LDA run on Hf2GeS4Se2 in Cm, -1.5% uniaxial strain along [010], other dimensions held finished: strain energy = 2.194 meV per atom, uniaxial stress (tension positive) = -1.948 GPa